- CuIn2AsTe2 [#9], temperature: 300: Boltzmann equation in r2SCAN+rVV10 mean lattice thermal conductivity in r2SCAN with dispersion forces at 300 K 6.6 W/(m K), lattice thermal conductivity in its worst direction at 300 K by the Boltzmann equation in r2SCAN 6.04 W/(m K), ratio of the best direction's lattice thermal conductivity to the worst's at 300 K by the Boltzmann equation in r2SCAN 1.15, mean width of the phonons, as a share of their frequency, at 300 K by the Boltzmann equation in r2SCAN 1.67 %, share of the lattice thermal conductivity that is tunnelling between modes at 300 K by the Boltzmann equation in r2SCAN 1.68 %
- ZrSnO4 [#13], temperature: 300: Boltzmann equation in r2SCAN+rVV10 mean lattice thermal conductivity in r2SCAN with dispersion forces at 300 K 12.0 W/(m K), lattice thermal conductivity in its worst direction at 300 K by the Boltzmann equation in r2SCAN 9.63 W/(m K), ratio of the best direction's lattice thermal conductivity to the worst's at 300 K by the Boltzmann equation in r2SCAN 1.41, mean width of the phonons, as a share of their frequency, at 300 K by the Boltzmann equation in r2SCAN 1.35 %, share of the lattice thermal conductivity that is tunnelling between modes at 300 K by the Boltzmann equation in r2SCAN 3.18 %
- Gd4Te7 [#3], temperature: 300: Boltzmann equation in r2SCAN+rVV10 (remark: without scattering by spins) mean lattice thermal conductivity in r2SCAN with dispersion forces at 300 K 1.41 W/(m K), lattice thermal conductivity in its worst direction at 300 K by the Boltzmann equation in r2SCAN 1.11 W/(m K), ratio of the best direction's lattice thermal conductivity to the worst's at 300 K by the Boltzmann equation in r2SCAN 1.70
- NaZn2AlS4 [#31], temperature: 300: Boltzmann equation in r2SCAN+rVV10 mean lattice thermal conductivity in r2SCAN with dispersion forces at 300 K 4.38 W/(m K), lattice thermal conductivity in its worst direction at 300 K by the Boltzmann equation in r2SCAN 3.62 W/(m K), ratio of the best direction's lattice thermal conductivity to the worst's at 300 K by the Boltzmann equation in r2SCAN 1.43, mean width of the phonons, as a share of their frequency, at 300 K by the Boltzmann equation in r2SCAN 1.94 %, share of the lattice thermal conductivity that is tunnelling between modes at 300 K by the Boltzmann equation in r2SCAN 4.09 %
- ScSbS3 [#62], temperature: 300: Boltzmann equation in r2SCAN+rVV10 mean lattice thermal conductivity in r2SCAN with dispersion forces at 300 K 2.7 W/(m K), lattice thermal conductivity in its worst direction at 300 K by the Boltzmann equation in r2SCAN 1.14 W/(m K), ratio of the best direction's lattice thermal conductivity to the worst's at 300 K by the Boltzmann equation in r2SCAN 4.74, mean width of the phonons, as a share of their frequency, at 300 K by the Boltzmann equation in r2SCAN 2.28 %, share of the lattice thermal conductivity that is tunnelling between modes at 300 K by the Boltzmann equation in r2SCAN 7.75 %
- Y2CuSe [R-3m], temperature: 300: Boltzmann equation in r2SCAN+rVV10 (remark: without scattering by electrons or spins; metallic, and in good metals electrons carry most of the heat; the lattice part leaves out scattering by electrons, so may be too high) mean lattice thermal conductivity in r2SCAN with dispersion forces at 300 K 5.49 W/(m K), lattice thermal conductivity in its worst direction at 300 K by the Boltzmann equation in r2SCAN 5.11 W/(m K), ratio of the best direction's lattice thermal conductivity to the worst's at 300 K by the Boltzmann equation in r2SCAN 1.22
- Mg3CdTe4 [#215], temperature: 300: Boltzmann equation in r2SCAN+rVV10 mean lattice thermal conductivity in r2SCAN with dispersion forces at 300 K 6.62 W/(m K), lattice thermal conductivity in its worst direction at 300 K by the Boltzmann equation in r2SCAN 6.62 W/(m K), ratio of the best direction's lattice thermal conductivity to the worst's at 300 K by the Boltzmann equation in r2SCAN 1.00, mean width of the phonons, as a share of their frequency, at 300 K by the Boltzmann equation in r2SCAN 1.06 %, share of the lattice thermal conductivity that is tunnelling between modes at 300 K by the Boltzmann equation in r2SCAN 1.45 %